A surface Ga atom (bonded to 3 O, and to O of the adsorbate; 0.2 Å below the adsorbate-free surface's top heavy atom) beside intact adsorbed MoO2Cl2 on adsorbate-free β-Ga2O3(010) (coverage 0.73 per nm²) was studied in r²SCAN on r²SCAN+rVV10 geometries (remark: the surface is metastable, as it has a lower form; at best metastable, as a reacted form is lower), where its atoms-in-molecules (AIM) charge on Ga in the ground state equals 1.90 e and its Ga Bader charge (core-hole state, incl. hole charge) equals 2.31 e.